## Sr5Ni2Bi [I4/mcm]
r2SCAN results
mean Bader basin volume (Sr): 25.2 Å³
mean Bader basin volume (Ni): 38.1 Å³
mean Bader basin volume (Bi): 63.1 Å³

## C16H22O10Pb2 [P-1]
r2SCAN shifted to the HSE06 gap + SOC results
refractive index at long wavelengths: 1.73
electronic permittivity: 3.00
refractive index at 589 nm: 1.77
birefringence at long wavelengths: 0.142
birefringence at 589 nm: 0.155
Abbe number: 28

## CaNi2Al [P63/mmc]
r2SCAN results
plasma frequency: 5.49 eV
rms Fermi velocity: 5.97 ×10⁵ m/s
resistivity times mean free path: 10.0 ×10⁻¹⁶ Ω m²
lowest plasma frequency: 3.26 eV
highest plasma frequency: 6.32 eV
resistivity times mean free path along best axis: 7.72 ×10⁻¹⁶ Ω m²

## Zr3Ti2Al4 [C2/m]
r2SCAN results
energy of formation: -0.4 eV per atom